First-principles data

- Bi7AsS12 (Pm): r2SCAN+D3(BJ) average distance d_avg from As to the 3 nearest atoms 2.411 angstrom, average distance d_avg from Bi to the 3 nearest atoms 2.688 angstrom
- Ca4Au4As3P (Cm): DFT-PBEsol average distance d_avg from As to the 3 nearest atoms 2.535 angstrom, average distance d_avg from P to the 3 nearest atoms 2.453 angstrom